First-principles data

We ran HSE on HfO2:Sn (Pca2₁, Sn on 6.25% of cation sites) (stress-free, one quasi-random Hf30Sn2O64 cell) (remark: not checked against measurements) and found that its a-axis lattice constant is 5.256 Å, its b-axis lattice parameter is 5.030 Å and its unit-cell dimension along the c axis is 5.064 Å. We ran PBEsol on HSE06 geometries on the B–vacancy pair (B_Ge–V_Ge) in germanium-I (at the measured lattice, charge 0, spin 1/2, about Cs symmetry, nucleus: Ge with 3 Ge at 2.45 to 2.47 Å, with the most spin) (remark: sensitive to the k-mesh) and found that its spin-up minus spin-down electron count in the atom's Voronoi cell is 0.294 electrons. When aqueous-phase scission of the silicon–oxygen bond in Si(OH)3-OSi(OH)F2 (a molecular model for SiO2) by the OH⁻ ion (3 further explicit waters, etchant at 1 mol/L, associative path) is calculated with PBE0-D3(BJ)/SMD//B3LYP-D4 (remark: this method missed its lab check), the effective activation Gibbs energy at 25 °C (maximum rise above the lowest preceding minimum, reactants included) is 67.8 kJ mol⁻¹ and the common logarithm of the transition-state theory (TST) rate per bond per second in 1 molar etchant at 25 °C is 0.9. When CH2N(CH2)NH2(ads) → CH2NCH2(ads) + NH2(ads) on Ir(111) is calculated with rev-vdW-DF2, the dTS(N–N) of the breaking bond is 2.34 Å, the magnitude of the imaginary frequency at the transition state in the rigid-slab approximation is 220 cm-1, the net Bader charge of the adsorbate at the transition state is -0.18 e and the ZPE correction to the forward barrier is -0.22 eV. When C–C bond scission (C2* → 2 C*) on the Hf–N-terminated (100) surface of HfN is calculated with harmonic transition-state theory on optB88-vdW//rev-vdW-DF2 (remark: the same calculation in rev-vdW-DF2 missed its lab check on barriers; the program warned about an electronic state), the log10 of the rate constant of the forward reaction in s⁻¹ at 200 °C is -19.5, the log10 of the rate constant of the forward reaction in s⁻¹ at 300 °C is -14.0, the log10 of the rate constant of the forward reaction in s⁻¹ at 400 °C is -10.1 and the base-10 logarithm of the per-site reverse rate constant in s⁻¹ at 300 °C and unit coverages is -0.5. When NiNbB2 in Pnma (r2SCAN structure, axes b < a < c) is calculated with PBEsol + Boltzmann transport with a constant mean free path (remark: the same calculation in r2SCAN missed its lab check; so anisotropic that a polycrystal's value can lie far from the mean), the effective carrier density derived from the magnitude of the averaged Hall coefficient at 295 K is 2.62 ×10²² cm⁻³ and the carrier Hall mobility normalised to a mean free path of 1 nm at 295 K is 1.09 cm²/(V s). We ran LAK on r2SCAN geometries on a Zn atom (bonded to 4 O; 3.07 Å from the defect) at an O vacancy (charge +2; the missing O was bonded to 4 Zn; nearest metals Zn at 1.9 Å, Zn at 2.3 Å, Zn at 2.3 Å, Zn at 2.6 Å and Zn at 3.1 Å) in amorphous indium zinc oxide with an atomic In:Zn ratio of 1:5 (remark: such values missed their lab check; a learned potential made the glass) and found that its zinc-67 quadrupolar coupling C_Q is 21.2 MHz. When one Kr atom in densified amorphous SiO2 (at one cell's bottleneck, in a ring of 8 Si and 8 O atoms, centred 1.69 Å from the nearest atom of the undisturbed glass, closest contact Kr to O 2.60 Å) is calculated with r2SCAN+rVV10 (remark: the glass is a bond-switching model), the hop length is 6.5 Å, the maximum displacement of any glass atom between the initial and final states of the hop is 0.8 Å, the saddle-point energy of that single hop relative to its higher-energy endpoint (lower-precision settings) is 1.13 eV and the energy barrier for that single jump from its lower-energy side at coarser settings is 2.87 eV. When the reaction O-H* + HfCp(NMe2)3 → O-Hf(C5H5)(NMe2)2* + HNMe2 (HfCp(NMe2)3 = (cyclopentadienyl)tris(dimethylamido)hafnium) at a full inhibitor layer of acetic acid (bound by AcOH + OH* → C2H3O2* + H2O; 6.7 per nm²), less one molecule per cell, on amorphous HfO2 with 6.7 OH per 100 Å² of surface (1.19 nm² cell) is calculated with optB88-vdW//r2SCAN+rVV10 (remark: not checked against measurements; a surface atom is drawn up, over an unknown barrier; from a constrained structure, not a true saddle; one patch of a glass that a learned potential made; the top may be a constrained point on the way into the layer), the apparent barrier (transition state vs. separated reactants) is 1.50 eV and the increase in TS energy caused by the inhibitor, relative to the uninhibited surface, each at its best site is 3.23 eV. When a C atom (in C2H6AlO3; bonded to 3 H and O) of the adsorbed product of the step O-AlMe2* + O3 → O-AlMe(OOOMe)* (earlier: AlMe3 monomer binds at O-H and loses Me as CH4) on hydroxylated α-Al2O3(0001) slab carrying 15.3 bridging OH groups per square nanometer of surface (coverage 0.73 per nm²) is calculated with r2SCAN on r2SCAN+rVV10 geometries (remark: the product may have lower forms), the ground-state Bader charge of C is 0.46 e, the final-state Bader charge of C, including the core-hole charge is -0.61 e and the screening electrons gained by the adsorbate with the core hole (Bader count, which overstates charge transfer) is 0.07. We ran ωB97X-D3(BJ) on gaseous SiPh(OMe)3 (name: trimethoxy(phenyl)silane) and found that its distance between the central Si atom and a coordinating C atom is 1.853 Å, its distance between the central Si atom and a coordinating O atom is 1.634 Å, its smallest carbon–silicon–oxygen angle is 107 degrees, its largest carbon–silicon–oxygen bond angle is 114 degrees, its min ∠O-Si-O is 106 degrees and its maximum O–Si–O valence angle is 113 degrees. When w-AlN:Sc with Sc at 25% of cation sites ((0001) film at -2% biaxial strain, one quasi-random Al36Sc12N48 cell) is calculated with r²SCAN (remark: not checked against measurements), the ε⊥^S (static, E ⊥ c) is 8.85 and the low-frequency dielectric constant for E ∥ c, clamped cell is 10.99. When the reaction 1/2 H2(g) → H(surface) on clean InP(110) surface after uptake of 8.2 H atoms/nm² (1.47 nm² cell) is calculated with rev-vdW-DF2//r2SCAN+rVV10 (remark: r2SCAN+rVV10 missed its lab check on metals), the mean energy change of the reaction on going from zero to this coverage is -0.17 eV and the mean reaction energy between 5.4 nm⁻² and this coverage is -0.15 eV. We ran r2SCAN on r2SCAN+rVV10 geometries on the reaction Si-O + HCl → Si-Cl + H-O of one molecule with one Si-O bond in methylated silica glass (SiCOH) with three Si atoms for every two methyl groups (simulation cell Si27C18O45H54) (at one 1.64 Å bond picked for a low product, with the attacked Si bonded to 3 O and 1 C, and the leaving O to 2 Si at an angle of 140° to the bond) (remark: barely checked against measurements; the glass is a bond-switching model; probably about 0.2 eV too low, to judge by coupled cluster on molecules) and found that its TS energy (relative to the isolated molecule and bare glass) is 1.23 eV and its activation energy relative to the molecule's lowest-energy state next to the bond is 1.20 eV. We ran RPBE//rev-vdW-DF2 on NO adsorbed on Mo(321) (remark: the same calculation in rev-vdW-DF2 missed its lab check; some starts fell apart, so it may be short-lived) and found that its adsorption energy E_ads (negative = bound) is -2.92 eV and its formation energy relative to NH3(g), H2O(g) and H2(g) is 1.17 eV. When Cu interstitial in a-ZrO2 (charge +1, Fermi level at mid-gap, mean over cells' lowest sites) is calculated with r²SCAN (remark: not checked against measurements; a learned potential made the glass), the dissolution energy relative to bulk Cu is 0.31 eV and the solution energy with a gas-phase Cu atom as reference is -3.59 eV. We ran r2SCAN+rVV10 on Pbcn-phase Hf0.5Zr0.5O2 with Ti substituting 6.25% of the cations (clamped to the polar phase's (001) plane at 0% biaxial strain, in its own lowest orientation, one quasi-random Hf15Zr15Ti2O64 cell) and found that its average QTAIM atomic charge of Ti is 2.38 e, its average QTAIM atomic charge of Hf is 2.74 e, its average QTAIM atomic charge of Zr is 2.71 e and its average QTAIM atomic charge of O is -1.35 e. We ran transition-state theory on r2SCAN+rVV10 on the reaction N-InMe2* + NH3 → N-InMe(NH2)* + CH4 (co-reactant's ligand exchange; following N-H* + InMe3 → N-InMe2* + CH4; the grafted In is bonded to one N and two NH2 of the surface) on β-Si3N4(0001) with 6.0 NH2 and 6.0 NH per nm² (1.50 nm² cell) (remark: this method missed its lab check on barriers) and found that its log10 of the rate constant in s⁻¹ from the adsorbed state at 300 °C is 2.2 and its log10 of the rate constant in s⁻¹ from the adsorbed state at 400 °C is 3.7. When gaseous Pt(C5Me5)2 is calculated with PBE0-D3(BJ), the dipole moment is 0.01 D, the E_HOMO is -4.51 eV, the calculated ε_LUMO − ε_HOMO is 3.63 eV, the ZPE is 1162.8 kJ mol⁻¹, the standard absolute molar entropy, 298 K is 708 J/(mol K) and the harmonic frequency of the mode with the highest IR intensity is 3027 cm-1. When the removal of one surface atom as CuO(g) on initially bare Cu(111), after adsorbing 4.6 O per nm² (0.66 nm² cell) is calculated with r2SCAN+rVV10 (remark: not checked against measurements; an upper bound), the removal energy at the easiest site found, with any ligands taken from the surface is 5.91 eV. When one CO2 molecule in Si4O5N2 (amorphous) (at one cell's lowest site, centred 2.58 Å from the nearest atom of the undisturbed glass, closest contact C to O 2.68 Å, at rest) is calculated with r2SCAN+rVV10 (remark: a learned potential made the glass; for the intact gas, which may also react with the glass), the molecular Bader charge is -0.03 e, the longest molecular bond length is 1.169 Å, the Δr_max of the host atoms is 0.10 Å and the energy cost of deforming the glass is 0.04 eV. We ran transition-state theory on rev-vdW-DF2//r2SCAN+rVV10 on methoxo(methyl)bis(methylcyclopentadienyl)hafnium adsorbed on a full inhibitor layer of pyridine (bound by pyridine → C5H4N* + ½ H2; 4.7 per nm²), less one molecule per cell, on bare W(110) (1.48 nm² cell, gas at 10 Pa) (remark: not checked against measurements; the reference layer relaxed to a lower form; with estimated vibrations) and found that its log10 of the equilibrium site occupancy (fraction of sites) by the intact molecule at 250 °C, neglecting reactions is -7.4. When the reaction Ta(CH3CH(CH2)CH3)Cl4* → Ta(CH3C(CH2)CH3)Cl4* + H* on Al-terminated Al3Ta(110) is calculated with optB88-vdW//rev-vdW-DF2 (remark: the same calculation in rev-vdW-DF2 missed its lab check; the barrier may be too low, as DFT didn't follow the whole path), the energy barrier for the surface reaction from the adsorbed initial state is 0.76 eV. When gaseous dmap (name: 1-dimethylamino-2-propoxyl radical) is calculated with B2GP-PLYP-D3(BJ)//ωB97X-D3(BJ) (remark: not checked against measurements), the IE_v is 8.08 eV, the adiabatic IP (cation undergoes rearrangement) is 4.64 eV, the EA (vertical) is 1.64 eV and the vertical detachment energy of the anion is 2.12 eV. We ran ωB97X-D3(BJ) on gaseous YCl3(NCMe) (name: (acetonitrile)trichloroyttrium) and found that its distance between the central Y atom and a coordinating Cl atom is 2.456 Å, its d(Y–N) is 2.405 Å, its min ∠Cl-Y-Cl is 117 degrees, its maximum Cl–Y–Cl valence angle is 118 degrees, its smallest chlorine–yttrium–nitrogen angle is 99 degrees and its largest chlorine–yttrium–nitrogen bond angle is 100 degrees. We ran HSE on a Si dangling bond (backed by three O) near the interface of SiO2 on Si(001) under 1.5% biaxial tension (3.6 Å into the amorphous SiO2 from interface 2) (remark: one site in one model; this method missed its lab check) and found that its U_eff = E(q+1) + E(q−1) − 2E(q) at q = 0 is 1.76 eV. When 6-atom Ru nucleus on a substrate-free MoS2 monolayer with one S vacancy for every 16 top S sites (lowest heaped or upright form) is calculated with r2SCAN+rVV10, the minimum Ru–Ru distance within the cluster is 2.45 Å, the shortest bond length to surface S is 2.33 Å, the Q_Bader of the cluster is 0.77 e, the sum of the Hirshfeld spin moments of the cluster atoms is 6.0 μ_B and the metal–support adhesion energy of the whole cluster, with the free cluster held in its adsorbed shape (positive if bound) is 8.61 eV. When gadolinium-doped Hf0.5Zr0.5O2 in the polar Pca2_1 phase, Gd on 6.25% of cation sites with compensating V_O on 1.56% of O sites (stress-free, one quasi-random Hf15Zr15Gd2O63 cell) is calculated with r²SCAN (remark: not checked against measurements), the B_VRH is 205 GPa and the isotropic aggregate shear modulus, (GV + GR)/2 is 102 GPa. When gaseous [MnCl2]2 is calculated with ωB97M-V//PBE0-D3(BJ) (remark: spin-contaminated; a ground state's spin is unsure), the ground-state multiplicity is 1. When the gas-phase reaction Si(OEt)4 → SiH(OEt)3 + MeCHO is calculated with PBE0-D3(BJ) (remark: not checked against measurements), the single-step barrier height in enthalpy at 298 K is 294.0 kJ mol⁻¹ and the activation entropy ΔS‡ at T = 298 K and p = 1 bar for a single step is -1 J/(mol K). We ran transition-state theory on r2SCAN+rVV10 on the reaction Ge2H6(g) → GeH3* + GeH3* (dissociative adsorption) at two neighbouring rebonded atoms at a step's foot (bare Ge and bare Ge) on otherwise H-covered Si(001)-2×1 with rebonded SB steps (4.73 nm² cell) (remark: this method missed its lab check on barriers) and found that its log10 of the rate constant in s⁻¹ from the adsorbed state at 800 °C is 9.8 and its log10 of the rate constant in s⁻¹ from the adsorbed state at 1000 °C is 10.2. When Cu_4 cluster on TiN(111) with F at 100% of the next-layer N sites (lowest form found, unreacted with the surface) is calculated with GGA-PBEsol (remark: the same calculation in r2SCAN+rVV10 missed its lab check; an idealized termination), the Eb = [n E_adatom/slab − E_cluster/slab − (n − 1) E_slab]/n is 1.79 eV, the energy required to detach a single atom from the cluster onto the bare surface as an isolated adatom is 2.53 eV, the formation energy per metal atom (reference: bulk metal) is 2.21 eV, the energy released per atom on forming the adsorbed cluster from free gas-phase atoms (positive if exothermic) is 1.86 eV and the fragmentation energy, N → 2 + 2 atoms, both fragments adsorbed is 1.96 eV.